At the HSE06 on r2SCAN+rVV10 geometries level, antipolar orthorhombic (Pbca) ZrO2 with Y on 6.25% of the cation sites and Cl on 3.12% of the anion sites (stress-free, one quasi-random Zr30Y2O62Cl2 cell) (remark: not checked against measurements) shows a calculated E_gap (counting any defect levels) of 5.32 eV.
According to DFT-PBEsol, non-polar orthorhombic (Pbcn) HfO2 with Al on 3.12% of the cation sites and H on 1.56% of the anion sites (stress-free, one quasi-random Hf31AlO63H cell) (remark: not checked against measurements) has a calculated E_gap (counting any defect levels) of 4.54 eV.
At the HSE06 on r2SCAN+rVV10 geometries level, planar-constrained hexagonal h-BeO with 50% of the cations replaced by Zn (fully relaxed, single Be24Zn24O48 SQS) (remark: this method missed its lab check) shows a calculated E_gap (counting any defect levels) of 4.15 eV.
At the HSE06 on r2SCAN+rVV10 geometries level, Pca2₁ ZrO2 with 6.25% Sc on cation sites and 3.12% Cl on anion sites (at zero stress, one Zr30Sc2O62Cl2 SQS realization, spatially uniform switching, roles of polar and spacer layers exchanged) shows a calculated E_gap (at the transition state) of 5.54 eV.
At the HSE06 on r2SCAN+rVV10 geometries level, BaTiO3 (perovskite, 8 f.u. cell, 1 Pb in place of Ba) (space group R3m, zero stress) (remark: not checked against measurements) shows a calculated E_gap of 3.88 eV.
According to HSE06 on r2SCAN+rVV10 geometries, polar Pca2₁ ZrO2 with cation-site fractions of 6.25% La and 6.25% Ta ((001)-oriented film at +2% epitaxial strain, biaxial, one Zr28La2Ta2O64 special quasirandom structure, uniform switching through the Pbcm phase, oxygen ions passing through the cation planes) has a calculated E_gap (at the transition state) of 4.94 eV.
At the DFT-PBEsol level, antipolar orthorhombic (Pbca) HfO2 with Mg on 6.25% of the cation sites and Mo on 6.25% of the cation sites (stress-free, one quasi-random Hf28Mg2Mo2O64 cell) (remark: not checked against measurements) shows a calculated E_gap (counting any defect levels) of 1.90 eV.
At the HSE06 on r2SCAN+rVV10 geometries level, lanthanum-substituted HfO2 in the polar oIII phase (Pca2_1, 12.5 cat.% dopant aggregated on neighboring cation sites, compensated by V_O on 3.12% of the O sublattice) (unclamped Hf28La4O62 supercell, homogeneous polarization inversion via centrosymmetric Pbcm, O shifting across the cation planes) (remark: the polar phase is strongly distorted) shows a calculated E_gap (at the transition state) of 4.76 eV.
At the HSE06 on r2SCAN+rVV10 geometries level, monoclinic (P21/c) Hf0.5Zr0.5O2 with Si on 6.25% of the cation sites and uncompensated vacancies on 1.56% of the O sites (stress-free, one quasi-random Hf15Zr15Si2O63 cell) (remark: not checked against measurements) shows a calculated E_gap (counting any defect levels) of 3.69 eV.
According to HSE06 on r2SCAN+rVV10 geometries, HfO2 (Pca2₁) doped with Sn at 6.25% of the cation sublattice (in-plane cell vectors of the polar phase's (001) plane scaled by 0% biaxial strain, own orientation of lowest energy, one special quasi-random Hf30Sn2O64 cell) (remark: not checked against measurements) has a calculated E_gap (counting any defect levels) of 5.58 eV.
According to HSE06 on r2SCAN+rVV10 geometries, a rock-salt MgO supercell with 8 of its 16 Mg atoms replaced by Cd (one special quasirandom structure, stress-free, space group P1) (remark: not checked against measurements) has a calculated E_gap of 2.04 eV.
At the HSE06 on r2SCAN+rVV10 geometries level, polar orthorhombic (Pca21) HfO2 with Sc on 6.25% of the cation sites and compensating vacancies on 1.56% of the O sites (in-plane cell vectors of the polar phase's (001) plane scaled by -1% biaxial strain, own orientation of lowest energy, one special quasi-random Hf30Sc2O63 cell) (remark: not checked against measurements) shows a calculated E_gap (counting any defect levels) of 5.05 eV.
At the HSE06 on r2SCAN+rVV10 geometries level, polar orthorhombic (Pca21) ZrO2 with La on 6.25% of the cation sites and compensating vacancies on 1.56% of the O sites ((001) film at 0% biaxial strain, one quasi-random Zr30La2O63 cell, uniform polarization reversal through the tetragonal structure) shows a calculated E_gap (at the transition state) of 5.00 eV.
At the DFT-r2SCAN level, antipolar o-Hf0.5Zr0.5O2 (Pbca) with Sn substituted at 6.25% of the cation sites (in-plane cell vectors of the polar phase's (001) plane scaled by -2% biaxial strain, own orientation of lowest energy, one special quasi-random Hf15Zr15Sn2O64 cell) (remark: not checked against measurements) shows a calculated E_gap (counting any defect levels) of 4.31 eV.
According to HSE06 on r2SCAN+rVV10 geometries, (Ga, Y)-codoped w-AlN with Ga on 12.5% and Y on 12.5% of cation sites (fully relaxed, single Al36Ga6Y6N48 SQS) (remark: this method missed its lab check) has a calculated E_gap (counting any defect levels) of 4.45 eV.
According to r2SCAN+rVV10, antipolar orthorhombic (Pbca) Hf0.5Zr0.5O2 with Y on 12.5% of the cation sites and compensating vacancies on 3.12% of the O sites (clamped to the polar phase's (111) plane at 0% biaxial strain, in its own lowest orientation, one quasi-random Hf14Zr14Y4O62 cell) (remark: not checked against measurements) has a calculated E_gap (counting any defect levels) of 4.22 eV.
At the HSE06 on r2SCAN+rVV10 geometries level, PtSSe on ZrS2 with the Se plane at the interface (Se-Pt-S upward), AbC AbC stacking (bottom-up stacking notation, uppercase anions, strained into a commensurate 1×1 cell) (remark: not checked against measurements) shows a calculated E_gap of 1.01 eV.
According to HSE06 on r2SCAN+rVV10 geometries, a bilayer of H-MoSeTe (Se-Mo-Te from the bottom) on H-MoSeTe (Te-Mo-Se from the bottom) in AbA CbC stacking (stacking order: bottom → top, anions: uppercase) (remark: not checked against measurements) has a calculated E_gap of 1.14 eV.
At the DFT-PBEsol level, layered hexagonal ZnO co-doped with 8.33 cat% Na and 8.33 cat% Sc, held flat (fully relaxed, single Zn40Na4Sc4O48 SQS) (remark: the same calculation in HSE06 missed its lab check) shows a calculated E_gap (counting any defect levels) of 1.03 eV.
According to DFT (LDA), centrosymmetric orthorhombic (Pbcn) Hf0.75Zr0.25O2 with Ti dopants on 6.25% of the metal sites (fully relaxed, single Hf23Zr7Ti2O64 SQS) (remark: not checked against measurements) has a calculated E_gap (counting any defect levels) of 3.60 eV.
At the HSE06 on r2SCAN+rVV10 geometries level, monoclinic (P21/c) ZrO2 with La on 3.12% of the cation sites and H on 1.56% of the anion sites (stress-free, one quasi-random Zr31LaO63H cell) (remark: not checked against measurements) shows a calculated E_gap (counting any defect levels) of 5.25 eV.
According to DFT-PBEsol, rutile-type TiO2 incorporating 3 B on the Ti sublattice and 1 B in the interstices per 16 formula units (most favorable arrangement found, P1 symmetry, no external stress) (remark: not checked against measurements; the rutile cell can't hold a distortion that may lower it) has a calculated E_gap of 2.02 eV.
At the r2SCAN+rVV10 level, ZrO2 in the antipolar Pbca structure, dual-substituted on the cation sublattice with 9.38% Sc and 9.38% V (fully relaxed, single Zr26Sc3V3O64 SQS) (remark: not checked against measurements) shows a calculated E_gap (counting any defect levels) of 2.04 eV.
At the HSE06 on r2SCAN+rVV10 geometries level, zb-AlN:Li,Ta with Li on 4.17% and Ta on 4.17% of cation sites (fully relaxed, single Al44Li2Ta2N48 SQS) (remark: this method missed its lab check) shows a calculated E_gap (counting any defect levels) of 1.88 eV.